[LDA] tetragonal ZrZn2Ga (space group P4/mmm, No. 123): calculated band gap = 0.0 eV
[WC] tetragonal BeTe (space group P4_2/mnm, No. 136): calculated band gap = 1.9 eV [experimental value: BeTe (F-43m): band gap 2.8 eV]
[HSE06] Sc2InAl2N5 (space group R-3m), at 12 GPa: calculated band gap = 1.9 eV
[optB86b-vdW] orthorhombic Zr2TiPd2In3 (space group Amm2, No. 38): calculated band gap = 0.0 eV
[HISS] GaB4P4Sb (space group I-4): calculated band gap = 2.0 eV
[DD-RSH-CAM] triclinic InAsS3Se (space group P1, No. 1): calculated band gap = 3.2 eV
[HSE06] rhombohedral AuCuF6 (space group R-3, No. 148), shear strain of +1.5% between the [0001] and [11-20] directions (remark: doubtful): calculated band gap = 0.5 eV
[MS2] tetragonal Ti3Zn (space group I4/mmm, No. 139): calculated band gap = 0.0 eV
[r²SCAN0] α-B (space group R-3m, No. 166), +2.25% [11-20] uniaxial strain, lateral dimensions fixed: calculated band gap = 2.9 eV [experimental value: unstrained B (phase not stated): band gap 1.58 eV (300 K)]
[r2SCAN] orthorhombic ordered Ga0.25Al0.75Sb (space group Amm2, No. 38): calculated band gap = 0.8 eV
[HSE06] LiLaAg2P2 (space group P-3m1): calculated band gap = 0.6 eV
[HISS] cubic V3W5 (space group Im-3m, No. 229): calculated band gap = 0.0 eV
[HSE06] hexagonal Ti2RuPdGa2 (space group P-6m2, No. 187), under 12 GPa: calculated band gap = 0.0 eV
[TM] rhombohedral Cs2KAl3Bi3H3 (space group R3, No. 146): calculated band gap = 0.8 eV
[optB88-vdW] tetragonal VGe2 (space group I4/mmm, No. 139): calculated band gap = 0.0 eV
[mTASK] Ga2AlPAs2 (space group P3m1): calculated band gap = 2.2 eV